First-principles data

compound, space group, system, method, remark, result, lab value
cubic GeS, #225, at 5 GPa, PET-OMAD-S (machine-learned potential), without LO-TO splitting, top optical phonon 56 cm⁻¹, -
Ta2O5, #65, -, WC, doubtful: it includes the strain energy of another functional's geometry, energy of formation -2.9 eV per atom, Ta2O5 (phase not stated): formation enthalpy = -2091.6 kJ/mol (298 K)
6H-SiC, #186, started as P63mc (form 2), DFT-PBE, -, energy of formation -0.3 eV per atom, "formation enthalpy = -65.2 kJ/mol (6H, 298 K)"
MnSnO3, #148, on the lattice of MnGeO3, PBE+U, -, net moment 0.0 μB per atom, -